Within GGA-PBEsol, a neutral N monovacancy (next to 1 Al and 3 In) in ScIn4AlN6 (C2, No. 5) (36-atom supercell, referenced to the pure elements) is found to have a formation energy of 2.1 eV.
Neutral F in an interstitial position in LaCoN3 (C2/m, No. 12) (cell size N_atoms = 30) was studied in r²SCAN, where its net spin moment of the cell equals 1 μB and its largest spin moment on one atom equals 0.276 μB.
Within HSE, a Hf2Ta2C3(001) slab (C2/m, No. 12) (t_film = 15.9 Å) is found to have a work function of 3.9 eV.
Within rVV10, Sr2YSbO6 (R-3, No. 148) is found to have a hole mass (harmonic mean over directions) of 3.326 m_e.
Substitutional Cl on the Br site (site 2 of 6) in RbAg3Br6 (P1, No. 1) (doped with 16.7% chlorine) was studied in HSE, where its calculated widest gap near the Fermi level equals 2.541 eV.
Substitutional P on the Te site (site 1 of 4) in ordered Cd0.625Hg0.375Se0.5Te0.5 (Pm, No. 6) (sublattice concentration 1/8) was studied in r²SCAN, where its lattice constant a equals 7.341 Å, its lattice constant b equals 4.410 Å, its lattice constant c equals 15.55 Å, its mean distance from the doped site to its 4 nearest neighbours equals 2.515 Å and its change in volume per atom equals -2.251 %.
a Li2S(11-20) slab (P63/mmc, No. 194) (t_film = 7.8 Å) was studied in GGA-PBEsol, where its ionization energy equals 5.0 eV.
Substitutional Ru on the Ge site in CuAl2-type FeGe2 (sublattice concentration 1/16) was studied in r²SCAN, where its density of states within about 0.4 eV of the Fermi level equals 0.441 states/eV per atom, its spin polarisation near the Fermi level equals -11.69 %, its net spin moment of the cell equals 15.81 μB and its largest spin moment on one atom equals 2.240 μB.
Within HSE, a Mg3Rh2Zn4(001) slab (C2/m, No. 12) (t_film = 7.7 Å) is found to have a density of states within about 0.2 eV of the Fermi level of 0.325 states/eV per atom.
Within GGA-PBEsol, ordered Hf0.5Zr0.5ZnGa2 (I4/mmm, No. 139) is found to have a volume of 16 Å³/atom.
Substitutional Sn on the Ge site in scheelite ZrGeO4 (sublattice concentration 1/4) was studied in r²SCAN, where its substitution energy equals 0.7 eV.
Within rev-vdW-DF2, Ru17PtRh6 (C2, No. 5) is found to have a density of states within about 0.4 eV of the Fermi level of 0.952 states/eV per atom.
Within r²SCAN+SOC, Pb3S2I2 (C2/m, No. 12) is found to have a hole mass (harmonic mean over directions) of 0.342 m_e.
Within r²SCAN, Ti3RhPt2 (P4/mmm, No. 123) is found to have a formation energy of -0.9 eV/atom.
Within GAM, Li2CaAg2P2 (R-3m, No. 166) (remark: doubtful: it includes the strain energy of another functional's geometry) is found to have a formation energy of -0.2 eV/atom.
ScAgGa (P-6m2, No. 187) was studied in HSE12s, where its density of states within about 0.4 eV of the Fermi level equals 0.500 states/eV per atom, its shear modulus (Hill average) equals 52.28 GPa, its Young's modulus (Hill average) equals 131.1 GPa, its elastic constant C11 equals 185.9 GPa, its elastic constant C12 equals 65.20 GPa and its elastic constant C13 equals 47.67 GPa.